| Formula | Symmetry | System | Theory | Remark | Result |
|---|---|---|---|---|---|
| zinc oxide ZnO | - | substitutional Al on the Zn site adjacent to the Zn vacancy (Al_Zn–V_Zn), most favourable atomic arrangement for each defect charge | HSEsol | not checked against measurements | minimum principal component of the elastic dipole tensor for q = 0 (positive = expansive) -2.1 eV; intermediate eigenvalue of the elastic dipole tensor in charge state 0 (positive for lattice expansion) -1.8 eV; maximum eigenvalue of the elastic dipole tensor Pij for q = 0 (positive = expansive) 0.1 eV |
| Nb | Im-3m | (6 5 -1) surface, unreconstructed, vicinal to (110) | r2SCAN+rVV10 on rescaled PBEsol geometries | not checked against measurements | E_vac − EF 4.41 eV |
| amorphous In-Ga-Zn oxide (In:Ga:Zn = 1:3:6) | - | Zn atom (bonded to 5 O; 2.59 Å from the defect) at interstitial H (charge +1; as a hydroxyl; nearest metals Zn at 2.4 Å, Zn at 2.5 Å, Zn at 2.6 Å, Zn at 2.8 Å and Zn at 2.9 Å) | DFT (r2SCAN) | such values missed their lab check; a learned potential made the glass; includes a lasting rearrangement of the glass | nuclear quadrupole coupling constant C_Q of ⁶⁷Zn -29.0 MHz; ηQ 0.85 |
| neutral K atom interacting with a neutral Sc atom in vacuum | - | head-on approach along the lowest potential curve found, at the stated c.m. energy | scalar-relativistic CCSD(T) | not checked against measurements | distance of closest approach at 1000 eV 0.477 Å; distance of closest approach at 3000 eV 0.3119 Å |